Simulation summary

[DFT-LDA] ZrSn3S8 (space group P3m1), In substituting for Sn (site 1 of 3), 1 in 9: net spin moment of the cell = 0.988 μB, largest spin moment on one atom = 0.074 μB
[DFT-LDA] TiSi2-type Al2Ru, Ti atom occupying a Ru lattice site, substitution level 1/8 (remark: doubtful): net spin moment of the cell = 0.392 μB, largest spin moment on one atom = 0.180 μB
[HLE17] W2InCuO8 (space group P2), N atom occupying an O lattice site (site 3 of 4), substitution level 1/16: net spin moment of the cell = 1 μB, largest spin moment on one atom = 0.402 μB
[PBEsol+U] zircon-type VBiO4, Zr atom occupying a Bi lattice site, substitution level 1/6: net spin moment of the cell = 1.001 μB, largest spin moment on one atom = 0.439 μB
[r2SCAN meta-GGA] UCdO4 (space group R-3m), Ga substituting for Cd, 1 in 4: net spin moment of the cell = 1.001 μB, largest spin moment on one atom = 0.354 μB
[r2SCAN+D3(BJ)-ATM] NbAlSrO5 (space group C2/c), neutral vacant Al site, 32-atom supercell: net spin moment of the cell = 3 μB, largest spin moment on one atom = 0.738 μB
[HLE17] CdV2Br6, neutral vacant Br site (next to 3 V) in a sheet, 27-atom supercell (remark: not the ground state): net spin moment of the cell = 19 μB, largest spin moment on one atom = 2.992 μB
[r2SCAN+D3(BJ)-ATM] Na3POS3 (space group Cmc2_1), neutral native P interstitial, 32-atom supercell: net spin moment of the cell = 1 μB, largest spin moment on one atom = 0.246 μB
[r2SCAN meta-GGA] ScKO2 (space group P6_3/mmc), N atom occupying an O lattice site, substitution level 1/16: net spin moment of the cell = 1 μB, largest spin moment on one atom = 0.718 μB
[DFT (PBEsol)] SiP2, Ge substituting for P (site 2 of 4) in a sheet, 1 in 32: net spin moment of the cell = 0.995 μB, largest spin moment on one atom = 0.102 μB
[DFT (PBEsol)] MgCa3O4 (space group Pmmm), F atom occupying an O lattice site (site 2 of 3), substitution level 1/16 (remark: doubtful: the moment doesn't fit the electron count, so bands are partly filled on this k-mesh): net spin moment of the cell = 0.551 μB, largest spin moment on one atom = 0.030 μB
[DFT (PBEsol)] AlGa2In4As7 (space group Cm), neutral vacant As site (site 1 of 7), 42-atom supercell (remark: doubtful: the moment doesn't fit the electron count, so bands are partly filled on this k-mesh): net spin moment of the cell = 0.645 μB, largest spin moment on one atom = 0.063 μB
[optB88-vdW] In4P3Sb (space group R3m), neutral vacant P site (site 3 of 3), 32-atom supercell (remark: doubtful: the moment doesn't fit the electron count, so bands are partly filled on this k-mesh): net spin moment of the cell = 0.525 μB, largest spin moment on one atom = 0.102 μB
[r2SCAN+rVV10] PbFrCO3F (space group P-6m2), neutral vacant Fr site, 28-atom supercell (remark: doubtful): net spin moment of the cell = 0.034 μB, largest spin moment on one atom = 0.004 μB
[r2SCAN meta-GGA] KTlPb2Br6 (space group R3), Te substituting for Br (site 1 of 2), 1 in 18: net spin moment of the cell = 1 μB, largest spin moment on one atom = 0.495 μB
[r2SCAN meta-GGA] SrLiBO3 (space group P2_1/c), Ge atom occupying a B lattice site, substitution level 1/4: net spin moment of the cell = 1 μB, largest spin moment on one atom = 0.140 μB
[DFT (PBEsol)] Pb2MgS2Se (space group P3m1), Cl atom occupying a Se lattice site, substitution level 1/4 (remark: doubtful): net spin moment of the cell = 0.169 μB, largest spin moment on one atom = 0.008 μB
[vdW-DF2] ZnCd5S4Se2 (space group Cm), neutral vacant Cd site (site 4 of 5), 24-atom supercell (remark: doubtful: the moment doesn't fit the electron count, so bands are partly filled on this k-mesh): net spin moment of the cell = 1.07 μB, largest spin moment on one atom = 0.144 μB
[r2SCAN meta-GGA] Cu3K2Ge5O14 (space group P-1), neutral vacant O site (site 6 of 7), 48-atom supercell: net spin moment of the cell = 6 μB, largest spin moment on one atom = 0.692 μB
[r2SCAN meta-GGA] Zn4S3Te (space group R3m), neutral Zn vacancy (site 4 of 4), 32-atom cell (remark: doubtful): net spin moment of the cell = 0.222 μB, largest spin moment on one atom = 0.085 μB
[DFT-LDA] AuPt5 (space group P4/mmm), Ni atom occupying a Pt lattice site (site 3 of 3), doped with 20% nickel (remark: doubtful): net spin moment of the cell = 1.133 μB
[r2SCAN+rVV10] MnRb2I6 (space group Fm-3m), neutral native Rb interstitial, 36-atom supercell: net spin moment of the cell = 13 μB, largest spin moment on one atom = 3.850 μB
[vdW-DF2] Cs2IrF2Br4 (space group C2/m), Al substituting for Ir, 1 in 4: net spin moment of the cell = 3.99 μB, largest spin moment on one atom = 0.839 μB
[rVV10] beta-InSe, Mo atom occupying a Se lattice site, substitution level 1/16: net spin moment of the cell = 2 μB, largest spin moment on one atom = 1.589 μB
[PBEsol+SOC] MnCs2F5 (space group P4/mmm), Cd atom occupying a Mn lattice site, substitution level 1/4 (remark: not the ground state): net spin moment of the cell = 11 μB, largest spin moment on one atom = 3.457 μB, largest orbital moment on one atom, in size = 0.029 μB
[DFT-LDA] K2HgTe2 (space group Ibam), Sb substituting for Te, 1 in 12: net spin moment of the cell = 1 μB, largest spin moment on one atom = 0.752 μB
[DFT-LDA] Al4Ga3P7 (space group R3), neutral vacant P site (next to 2 Al and 2 Ga), 28-atom supercell (remark: doubtful): net spin moment of the cell = 0.161 μB, largest spin moment on one atom = 0.039 μB
[DFT (PBEsol)] Al2ScN3 (space group P-6m2), neutral vacant Al site (site 3 of 3), 48-atom supercell (remark: doubtful: the moment doesn't fit the electron count, so bands are partly filled on this k-mesh): net spin moment of the cell = 2.059 μB, largest spin moment on one atom = 0.270 μB
[PBEsol+SOC] Ba3CaFe2O9 (space group P-3m1), neutral Ca-on-Ba antisite (site 1 of 2), 30-atom cell: net spin moment of the cell = 0.007 μB, largest spin moment on one atom = 2.227 μB, largest orbital moment on one atom, in size = 0.003 μB
[vdW-DF-cx] ZrLi2Na2O4 (space group C2/m), neutral vacant Li site, 27-atom supercell: net spin moment of the cell = 1 μB, largest spin moment on one atom = 0.186 μB
[r2SCAN+rVV10] wurtzite-stannite HgCu2SiS4, Te atom occupying a Hg lattice site, substitution level 1/4: net spin moment of the cell = 2 μB, largest spin moment on one atom = 0.478 μB
[r2SCAN+rVV10] H2P2ZrO6, N atom occupying an O lattice site in a sheet, substitution level 1/18: net spin moment of the cell = 1 μB, largest spin moment on one atom = 0.554 μB